Simulation summary

At the MS-PBEl level, the (010) B19′ TiPd surface (film 13.6 angstroms in thickness) (remark: doubtful: it includes the strain energy of another functional's geometry) shows a surface energy of 1.90 J/m².
According to hybrid DFT (HSE06), a (10-10) slab of heterogenite-3R (HCoO2) (film 5.8 angstroms in thickness) (remark: doubtful: it includes the strain energy of another functional's geometry) has a surface energy of 3.12 J/m².
According to r²SCAN+rVV10, the (11-20) surface of LaCuS2 [P3m1] (6.1 Å film) has a surface energy of 0.71 J/m².
At the r²SCAN+D3(BJ)-ATM level, the (010) ordered Mg0.5Cd0.5Se0.5Te0.5 surface [#9] (film 17.6 angstroms in thickness) shows a surface energy of 0.45 J/m².
According to r²SCAN+SOC, the (10-10) HfMo2N3 surface [#182] (film 8.7 angstroms in thickness) (remark: doubtful: it includes the strain energy of another functional's geometry) has a surface energy of 2.48 J/m².
At the PBEsol+D3(BJ) level, the (100) surface of SrCaGe [P4/nmm] (12.2 Å film) (remark: doubtful: it includes the strain energy of another functional's geometry) shows a surface energy of 0.90 J/m².
According to hybrid DFT (HSE06), the (010) surface of NbVO5 [P21/m] (9.2 Å film) has a surface energy of 0.73 J/m².
At the DFT (PBEsol) level, the (100) WMo2Al8 surface [#12] (film 4.5 angstroms in thickness) shows a surface energy of 2.23 J/m².
According to DFT (PBEsol), the (11-20) Sr3SSe2 surface [#164] (film 8.7 angstroms in thickness) has a surface energy of 0.80 J/m².
At the vdW-DF-cx level, the (110) ScIrBi surface [#216] (film 11.3 angstroms in thickness) (remark: doubtful: it includes the strain energy of another functional's geometry) shows a surface energy of 1.30 J/m².
According to rev-vdW-DF2, the (100) surface of TaPd2Cu [I4/mmm] (7.7 Å film) has a surface energy of 2.38 J/m².
At the r²SCAN+rVV10 level, the (11-20) Sn2AsTe surface [#160] (film 4.1 angstroms in thickness) (remark: doubtful: it includes the strain energy of another functional's geometry) shows a surface energy of 0.39 J/m².
At the HSE03 level, the (110) BaCoTaO5 surface [#15] (film 10.6 angstroms in thickness) (remark: doubtful: it includes the strain energy of another functional's geometry) shows a surface energy of 0.63 J/m².
At the DFT (r2SCAN) level, the (001) surface of Cd3O2Cl2 [P21/c] (6.0 Å film) shows a surface energy of 0.59 J/m².
At the PBEsol+SOC level, the (0001) Fe4CoAl2 surface [#166] (film 5.8 angstroms in thickness) shows a surface energy of 3.13 J/m².
At the DFT (PBEsol) level, the (0001) surface of Cs2ThI6 [P-3m1] (13.7 Å film) shows a surface energy of 0.04 J/m².
At the DFT (r2SCAN) level, the (110) Ni4Cu surface [#87] (film 3.9 angstroms in thickness) (remark: doubtful: it includes the strain energy of another functional's geometry) shows a surface energy of 2.63 J/m².
At the PET-OMAD-S (machine-learned potential) level, the (100) CaCuPtGe2 surface [#119] (film 8.4 angstroms in thickness) shows a surface energy of 0.96 J/m².
At the hybrid DFT (HSE06) level, the (110) BaSrPt surface [#216] (film 5.3 angstroms in thickness) (remark: doubtful: it includes the strain energy of another functional's geometry) shows a surface energy of 0.41 J/m².
At the hybrid DFT (HSE06) level, the (11-20) surface of SrPtTeO6 [P312] (10.5 Å film) shows a surface energy of 1.56 J/m².
According to mBEEF, the (110) MgNi2Al surface [#225] (film 10.3 angstroms in thickness) (remark: doubtful: it includes the strain energy of another functional's geometry) has a surface energy of 1.53 J/m².
According to PET-MAD-S 1.6 (machine-learned potential), the (110) Ta4GaB surface [#124] (film 8.5 angstroms in thickness) has a surface energy of 2.93 J/m².
At the DFT (r2SCAN) level, the (110) L21 HfNi2Ga surface (film 8.5 angstroms in thickness) shows a surface energy of 1.82 J/m².
According to DFT (r2SCAN), the (110) surface of HfAu5Zn4 [P4/mmm] (8.8 Å film) has a surface energy of 1.06 J/m².
According to BLYP, the (010) ordered Mg0.5Cd0.5Te surface [#8] (film 4.6 angstroms in thickness) (remark: doubtful: it includes the strain energy of another functional's geometry) has a surface energy of 0.18 J/m².
At the DFT (PBEsol) level, the (001) Cs2Po5 surface [#12] (film 10.6 angstroms in thickness) shows a surface energy of 0.19 J/m².
According to r²SCAN+SOC, the (110) Ta3As surface [#82] (film 14.5 angstroms in thickness) (remark: doubtful: it includes the strain energy of another functional's geometry) has a surface energy of 1.91 J/m².
At the r²SCAN-L level, the (100) ScZr2In3 surface [#65] (film 13.2 angstroms in thickness) (remark: doubtful: it includes the strain energy of another functional's geometry) shows a surface energy of 1.15 J/m².
At the DFT (r2SCAN) level, the (001) HfVO4 surface [#14] (film 4.9 angstroms in thickness) shows a surface energy of 1.21 J/m².
According to DFT (r2SCAN), the (110) MgRhSb surface [#216] (film 8.7 angstroms in thickness) has a surface energy of 1.01 J/m².
At the MACE-MPA-0 (machine-learned potential) level, the (110) PtPdTe4 surface [#12] (film 11.9 angstroms in thickness) shows a surface energy of 0.58 J/m².
At the HSE12 level, the (110) surface of C54 TiGe2 [Fddd] (4.3 Å film) (remark: doubtful: it includes the strain energy of another functional's geometry) shows a surface energy of 1.51 J/m².